gas-phase dissociative ionization e⁻ + nBuOH → CH3CH2CH2CHOH + H⁺ + 2 e⁻, parent molecule: 1-butanol by r2SCAN-D4//ωB97X-D3(BJ) -> thermochemical threshold energy at 0 K 17.37 eV
dissociative electron capture by gaseous ReO3Cl to give ReO3⁻ and atomic chlorine by r2SCAN-D4//ωB97X-D3(BJ) (remark: not checked against measurements) -> thermochemical threshold energy at 0 K 1.15 eV
dissociative electron ionisation of an isolated TiI3 molecule into TiI2⁺, atomic iodine and 2 outgoing electrons by r2SCAN-D4//ωB97X-D3(BJ) (remark: not checked against measurements; includes a large, rough spin-orbit shift) -> thermochemical threshold energy at 0 K 10.74 eV
the gas-phase dissociative electron attachment e⁻ + Mo(CF3)F5 → MoF5⁻ + CF3 by B2GP-PLYP-D3(BJ)//ωB97X-D3(BJ) (remark: not checked against measurements) -> thermochemical threshold energy at 0 K -2.34 eV
gas-phase dissociative electron attachment e⁻ + SiHEt3 → SiEt3⁻ + H by B2GP-PLYP-D3(BJ)//ωB97X-D3(BJ) (remark: not checked against measurements) -> thermochemical threshold energy at 0 K 3.00 eV
neutral loss of NH2 on electron ionization of gaseous Y(NH2)3 (products: Y(NH2)2⁺ + NH2 + 2 e⁻) by ωB97M-V//ωB97X-D3(BJ) (remark: not checked against measurements) -> thermochemical threshold energy at 0 K 9.66 eV
the gas-phase dissociative electron attachment e⁻ + nPrCHO → CH3CH2CHCHO⁻ + H, parent molecule: butanal by PBE0-D3(BJ)//ωB97X-D3(BJ) (remark: not checked against measurements) -> thermochemical threshold energy at 0 K 2.08 eV
gas-phase dipolar dissociation TiH3(SH) + e⁻ → TiH3⁺ (rearranged) + SH⁻ + e⁻ by B2GP-PLYP-D3(BJ)//ωB97X-D3(BJ) (remark: not checked against measurements) -> thermochemical threshold energy at 0 K 8.15 eV
electron-induced ion-pair dissociation of gaseous RuBr(CO)4 into CO⁺ and RuBr(CO)3⁻ by B2GP-PLYP-D3(BJ)//ωB97X-D3(BJ) (remark: not checked against measurements) -> thermochemical threshold energy at 0 K 12.00 eV
gas-phase ion-pair formation e⁻ + SiH2MeCl → SiHMeCl⁺ + H⁻ + e⁻ by r2SCAN-D4//ωB97X-D3(BJ) (remark: not checked against measurements) -> thermochemical threshold energy at 0 K 10.41 eV
gas-phase dissociative ionization e⁻ + GaMe(PH3) → Ga(PH3)⁺ + CH3 + 2 e⁻ by ωB97M-V//ωB97X-D3(BJ) (remark: not checked against measurements) -> thermochemical threshold energy at 0 K 7.92 eV
the gas-phase dissociative electron attachment e⁻ + Sb(SiMe3)2 → Sb(SiMe3)⁻ + SiMe3 by CCSD(T)//ωB97X-D3(BJ) (remark: not checked against measurements) -> thermochemical threshold energy at 0 K 0.96 eV
gas-phase dissociative electron attachment e⁻ + SiMe2Br → SiMeBr + CH3⁻ by r2SCAN-D4//ωB97X-D3(BJ) (remark: not checked against measurements) -> thermochemical threshold energy at 0 K 2.63 eV
gas-phase dissociative electron attachment e⁻ + ZnMe(OEt) → ZnMe + OEt⁻ by ωB97M-V//ωB97X-D3(BJ) (remark: not checked against measurements) -> thermochemical threshold energy at 0 K 2.12 eV
the gas-phase dissociative ionization e⁻ + GaF(OH) → Ga(OH)⁺ + F + 2 e⁻ by r2SCAN-D4//ωB97X-D3(BJ) (remark: not checked against measurements) -> thermochemical threshold energy at 0 K 12.89 eV
the gas-phase ion-pair formation e⁻ + GeH3(OSiMe3) → GeH3⁻ + OSiMe3⁺ (rearranged) + e⁻ by r2SCAN-D4//ωB97X-D3(BJ) (remark: not checked against measurements) -> thermochemical threshold energy at 0 K 8.73 eV
the gas-phase dissociative ionization e⁻ + V(SH)4 → V(SH)3⁺ + SH + 2 e⁻ by CCSD(T)//ωB97X-D3(BJ) (remark: not checked against measurements; some of this molecule's thresholds have a large triples correction; spin-contaminated) -> thermochemical threshold energy at 0 K 10.86 eV
the gas-phase dissociative electron attachment e⁻ + HfCp2(NH2) → HfCp2⁻ + NH2 by ωB97M-V//ωB97X-D3(BJ) (remark: not checked against measurements) -> thermochemical threshold energy at 0 K 4.54 eV
the gas-phase ion-pair formation e⁻ + AlH(NEtMe) → Al(NEtMe)⁺ + H⁻ + e⁻ by ωB97M-V//ωB97X-D3(BJ) (remark: not checked against measurements; unsure, as CCSD(T) disagrees) -> thermochemical threshold energy at 0 K 8.47 eV
gas-phase dissociative electron attachment e⁻ + AlMe2(AsH3) → AlMe(AsH3) + CH3⁻ by B2GP-PLYP-D3(BJ)//ωB97X-D3(BJ) (remark: not checked against measurements) -> thermochemical threshold energy at 0 K 2.10 eV
neutral loss of NH2 on electron ionization of gaseous SnF2(NH2)2 (products: SnF2(NH2)⁺ + NH2 + 2 e⁻) by r2SCAN-D4//ωB97X-D3(BJ) (remark: not checked against measurements; a structure keeps a stray imaginary mode) -> thermochemical threshold energy at 0 K 11.70 eV
gas-phase dissociative electron attachment e⁻ + SiMe2(OiPr) → SiMe(OiPr) + CH3⁻ by CCSD(T)//ωB97X-D3(BJ) (remark: not checked against measurements) -> thermochemical threshold energy at 0 K 2.09 eV
dissociative electron capture by Ga(CF3) to form Ga + CF3⁻ in the gas phase by PBE0-D3(BJ)//ωB97X-D3(BJ) (remark: not checked against measurements) -> thermochemical threshold energy at 0 K 1.13 eV
gas-phase ion-pair dissociation e⁻ + ZrH2Cl → ZrH2⁺ + Cl⁻ + e⁻ by r2SCAN-D4//ωB97X-D3(BJ) (remark: not checked against measurements; a structure keeps a stray imaginary mode) -> thermochemical threshold energy at 0 K 8.88 eV